Calculated properties

According to r2SCAN+rVV10, C5H4O4 (Cmcm) has a hydrogen electric field gradient (Vzz) of 2.78 ×10²¹ V/m², a quadrupole asymmetry parameter for hydrogen of 0.06, a magnitude of e²qQ/h at the H site of 0.192 MHz and a frequency of the uppermost H NQR line of 0.147 MHz.
At the r2SCAN+rVV10 level, Ba2AlAsSe5 (Pnma, no. 62) shows a V/N of 29 Å^3/atom.
According to r2SCAN+rVV10, ordered W0.5Mo0.5Se2 (Cmm2, no. 35) has a band-gap shift per unit pressure of -93.7 meV/GPa, a calculated band-gap deformation potential dE_g/d ln V of 3.31 eV, a calculated direct-gap volume deformation potential aV of 0.24 eV and an inverse volume compressibility of 35.3 GPa.
At the r²SCAN level, NdCuSn (P63mc, no. 186) shows a D(EF) of 0.14 per eV per atom.
According to r2SCAN+U, double perovskite Ca2MnReO6 (P21/c) has a per-atom electron population of the occupied Mn(3d) states of 5.2, a band center ε_3d − EF of occupied Mn states of -3.45 eV, a per-atom electron population of the occupied Re(5d) states of 4.1, a band center ε_5d − EF of occupied Re states of -6.23 eV, a per-atom electron population of the occupied O(2p) states of 5.1 and a band center ε_2p − EF of occupied O states of -4.69 eV.
At the r²SCAN level, SrNi5Zn7 (Imm2) shows a real part of the dielectric function at 633 nm of -6.6 and an imaginary part of the dielectric function at 633 nm of 18.
According to r²SCAN, ordered Hf0.5Zr1.5Se3 (C2/m, no. 12) has a plasma energy ħω_p of 3.69 eV, a Fermi velocity vF (rms) of 4.97 ×10⁵ m/s, an interconnect figure of merit ρλ of 19.4 ×10⁻¹⁶ Ω m², a ħω_p,min of 2.68 eV, a largest intraband plasma frequency of 4.14 eV and a resistivity–mean free path product along the best axis of 16.4 ×10⁻¹⁶ Ω m².
At the r2SCAN+U+rVV10 level, NaFeI4 (I-4) shows a net magnetization of 0.0 μ_B/atom.